## SnAlGaMgAs$_4$ (space group I$\bar{4}$)
r²SCAN+rVV10 results
ρ$_{calc}$: 4.51 g cm⁻³
energy relative to competing phases: 16 meV/atom
atomisation energy per atom: 3.48 eV/atom

## Mo-Rh-Cu compound MoRh$_2$Cu (space group P4/mmm)
r2SCAN results
ρ$_{calc}$: 11.12 g cm⁻³
atomisation energy per atom: 5.11 eV/atom
density of states at the Fermi energy: 0.792 per eV per atom

## LiReO$_4$ (lithium perrhenate) (space group P1)
r2SCAN results
ρ$_{calc}$: 4.25 g cm⁻³
atomisation energy per atom: 5.39 eV/atom
measured: LiReO4 (P-1): density 4.81 g/cm³

## Al2MoTe4 (space group C2/m)
r²SCAN+rVV10 results
ρ$_{calc}$: 4.72 g cm⁻³
energy relative to competing phases: 63 meV/atom
atomisation energy per atom: 3.75 eV/atom
density of states at the Fermi energy: 0.20 per eV per atom

## CoRu2S6 (space group P21/c)
r²SCAN+rVV10 results
ρ$_{calc}$: 5.75 g cm⁻³
energy relative to competing phases: 24 meV/atom
atomisation energy per atom: 4.73 eV/atom
density of states at the Fermi energy: 0.23 per eV per atom

## ScPmSiO$_5$ (space group P$\bar{1}$)
r2SCAN results
ρ$_{calc}$: 5.03 g cm⁻³
energy relative to competing phases: 3 meV/atom

## Ca$_2$Cu$_5$N$_3$ (calcium copper nitride) (space group P2$_1$/m)
r2SCAN results
ρ$_{calc}$: 5.57 g cm⁻³
energy relative to competing phases: 67 meV/atom
atomisation energy per atom: 4.13 eV/atom
density of states at the Fermi energy: 0.30 per eV per atom

## Ga$_2$GeSb (space group R3m)
r²SCAN+rVV10 results
ρ$_{calc}$: 5.49 g cm⁻³
energy relative to competing phases: 77 meV/atom
atomisation energy per atom: 3.26 eV/atom
density of states at the Fermi energy: 0.10 per eV per atom

## Ca$_2$Cu$_2$Te$_3$ (calcium copper telluride) (space group P$\bar{1}$)
r2SCAN results
ρ$_{calc}$: 5.17 g cm⁻³
energy relative to competing phases: 29 meV/atom
atomisation energy per atom: 3.78 eV/atom

## ScNi$_2$Si$_2$ (scandium nickel silicide) (space group I4/mmm)
r2SCAN results
ρ$_{calc}$: 5.29 g cm⁻³
energy relative to competing phases: -36 meV/atom
atomisation energy per atom: 5.34 eV/atom
density of states at the Fermi energy: 0.68 per eV per atom

## Cu$_2$SiO$_5$ (space group P$\bar{1}$)
r2SCAN results
ρ$_{calc}$: 4.24 g cm⁻³
energy relative to competing phases: 86 meV/atom
atomisation energy per atom: 4.77 eV/atom
density of states at the Fermi energy: 0.11 per eV per atom

## Si$_3$O$_4$ (space group P$\bar{1}$)
r2SCAN results
ρ$_{calc}$: 2.16 g cm⁻³
energy relative to competing phases: 88 meV/atom
atomisation energy per atom: 6.13 eV/atom

## Nb$_2$Cu$_3$N$_3$S (space group Pc)
r²SCAN+rVV10 results
ρ$_{calc}$: 6.75 g cm⁻³
energy relative to competing phases: 168 meV/atom
atomisation energy per atom: 5.40 eV/atom

## MgGe$_2$Se$_5$ (space group Cc)
r²SCAN+rVV10 results
ρ$_{calc}$: 4.23 g cm⁻³
energy relative to competing phases: 157 meV/atom
atomisation energy per atom: 3.38 eV/atom

## FeGaGe2 (space group I4/mmm), no spin
r2SCAN results
ρ$_{calc}$: 7.15 g cm⁻³
atomisation energy per atom: 3.69 eV/atom
density of states at the Fermi energy: 0.421 per eV per atom

## ZrNb$_2$O$_7$ (zirconium niobium oxide) (space group C2/c)
r²SCAN+rVV10 results
ρ$_{calc}$: 5.28 g cm⁻³
energy relative to competing phases: 23 meV/atom
atomisation energy per atom: 7.12 eV/atom

## Ti3Nb2Sb (space group Pmm2)
r2SCAN results
ρ$_{calc}$: 6.92 g cm⁻³
energy relative to competing phases: 15 meV/atom
atomisation energy per atom: 5.19 eV/atom
density of states at the Fermi energy: 0.89 per eV per atom

## PbTiO$_3$ (PTO) (space group R$\bar{3}$)
r²SCAN+U+rVV10 results
ρ$_{calc}$: 6.60 g cm⁻³
measured: PbTiO3 (macedonite, tetragonal perovskite, P4mm): density 7.82 g/cm³

## Au$_2$HfO$_5$ (gold hafnium oxide) (space group Fdd2)
r2SCAN results
ρ$_{calc}$: 10.09 g cm⁻³
energy relative to competing phases: 72 meV/atom
atomisation energy per atom: 4.87 eV/atom

## YAu$_2$InSe$_5$ (yttrium gold indium selenide) (space group P1)
r²SCAN+rVV10 results
ρ$_{calc}$: 6.85 g cm⁻³
energy relative to competing phases: 111 meV/atom
atomisation energy per atom: 3.85 eV/atom

## Ni-Pd-Pt compound Ni$_4$PdPt (space group P4/mmm)
r2SCAN results
ρ$_{calc}$: 12.13 g cm⁻³
atomisation energy per atom: 4.77 eV/atom
density of states at the Fermi energy: 1.26 per eV per atom

## CaRuInGe$_2$ (calcium ruthenium indium germanide) (space group P2$_1$/m), treated as non-magnetic
r2SCAN results
ρ$_{calc}$: 6.41 g cm⁻³
atomisation energy per atom: 4.13 eV/atom
density of states at the Fermi energy: 0.324 per eV per atom

## In2S3 (space group R-3)
r2SCAN results
ρ$_{calc}$: 4.69 g cm⁻³
atomisation energy per atom: 3.44 eV/atom
measured: In2S3 (I41/amd): cohesive energy 3.45 eV per atom (heats of formation); In2S3 (β, I41/amd): density 4.61 g/cm³

## Hf6V2Ge (space group P-3m1)
r2SCAN results
ρ$_{calc}$: 11.27 g cm⁻³
energy relative to competing phases: 134 meV/atom
atomisation energy per atom: 5.82 eV/atom
density of states at the Fermi energy: 0.40 per eV per atom

## TiRuO$_4$ (titanium ruthenium oxide) (space group I4$_1$/a)
r²SCAN+U results
ρ$_{calc}$: 5.58 g cm⁻³
energy relative to competing phases: 42 meV/atom

## Cu$_2$ZrO$_5$ (copper zirconium oxide) (space group Cc)
r2SCAN results
ρ$_{calc}$: 5.77 g cm⁻³
energy relative to competing phases: 105 meV/atom
atomisation energy per atom: 5.15 eV/atom

## MnCuLaCaO$_6$ (space group Pc)
r²SCAN+rVV10 results
ρ$_{calc}$: 5.98 g cm⁻³
energy relative to competing phases: 31 meV/atom
atomisation energy per atom: 5.60 eV/atom

## Ba2ZnIrO6 (space group R-3m)
r2SCAN results
ρ$_{calc}$: 7.56 g cm⁻³
energy relative to competing phases: 19 meV/atom
atomisation energy per atom: 4.96 eV/atom

## AgInS$_2$ (AIS) (space group P3m1)
r2SCAN results
ρ$_{calc}$: 5.49 g cm⁻³
energy relative to competing phases: 30 meV/atom
atomisation energy per atom: 3.34 eV/atom
measured: AgInS2 (chalcopyrite, I-42d): density 5 g/cm³ (low-temperature form)

## Hf$_5$Te$_{12}$ (hafnium telluride) (space group C2/m), treated as non-magnetic
rev-vdW-DF2 results
ρ$_{calc}$: 7.74 g cm⁻³
density of states at the Fermi energy: 0.27 per eV per atom

## PdF$_2$ (palladium(II) fluoride) (space group P2$_1$/c), treated as non-magnetic
r2SCAN results
ρ$_{calc}$: 5.50 g cm⁻³
atomisation energy per atom: 3.31 eV/atom
measured: PdF2 (phase not stated): density 5.8 g/cm³ (293 K), cohesive energy 3.46 eV per atom (heats of formation)

## CaMnGe (calcium manganese germanide) (space group Pnma)
r2SCAN results
ρ$_{calc}$: 4.42 g cm⁻³
energy relative to competing phases: 40 meV/atom
atomisation energy per atom: 3.64 eV/atom